DFT results

Formula & Space group & Method & Result \\
\hline
MoRh2Cu & P21/m & r²SCAN & crystal density 11.14 g/cm³; energy above the convex hull of competing phases 40 meV per atom; crystal binding energy relative to isolated atoms 5.25 eV atom⁻¹; total DOS at the Fermi energy 0.61 per eV per atom \\
B$_2$Fe$_2$ReY & R$\bar{3}$m, no. 166 & r²SCAN & crystal density 9.13 g/cm³; energy above the convex hull of competing phases 127 meV per atom; crystal binding energy relative to isolated atoms 5.82 eV atom⁻¹; total DOS at the Fermi energy 0.41 per eV per atom \\
Mg5In2S8 & P-3m1 & r²SCAN+rVV10 & crystal density 3.44 g/cm³; crystal binding energy relative to isolated atoms 3.96 eV atom⁻¹ \\
Ba$_2$FeMnO$_{10}$Sm$_2$Zn$_2$ & P$\bar{4}$m2, no. 115 & r²SCAN & crystal density 6.86 g/cm³ \\
HfN$_4$Ti$_2$ & C2/c, no. 15 & r²SCAN & crystal density 6.83 g/cm³; crystal binding energy relative to isolated atoms 6.69 eV atom⁻¹ \\
Mn$_5$Sn$_3$Zr$_2$ & I4/mmm, no. 139 & r²SCAN & crystal density 7.16 g/cm³; energy above the convex hull of competing phases 13 meV per atom; crystal binding energy relative to isolated atoms 4.00 eV atom⁻¹; total DOS at the Fermi energy 0.44 per eV per atom \\
CuNi2PtO5 & Imma & r²SCAN+U & crystal density 8.00 g/cm³; energy above the convex hull of competing phases 33 meV per atom; total DOS at the Fermi energy 0.23 per eV per atom \\
Ag$_3$AlP$_2$ & Cmce, no. 64 & r²SCAN+rVV10 & crystal density 6.28 g/cm³; energy above the convex hull of competing phases 180 meV per atom; crystal binding energy relative to isolated atoms 3.46 eV atom⁻¹ \\
Fe$_5$S$_8$ & P2, no. 3 & r²SCAN+rVV10 & crystal density 4.12 g/cm³; crystal binding energy relative to isolated atoms 4.17 eV atom⁻¹; total DOS at the Fermi energy 0.487 per eV per atom \\
AuCu$_2$NiPd$_2$ & P4/mmm, no. 123 & r²SCAN & crystal density 12.15 g/cm³; crystal binding energy relative to isolated atoms 4.06 eV atom⁻¹; total DOS at the Fermi energy 0.573 per eV per atom \\
BGaS$_3$ & R$\bar{3}$c, no. 167 & r²SCAN & crystal density 3.44 g/cm³; energy above the convex hull of competing phases 202 meV per atom; crystal binding energy relative to isolated atoms 4.03 eV atom⁻¹ \\
CaIn$_2$O$_2$ & P$\bar{3}$m1, no. 164 & r²SCAN & crystal density 5.61 g/cm³; energy above the convex hull of competing phases 187 meV per atom; crystal binding energy relative to isolated atoms 4.24 eV atom⁻¹ \\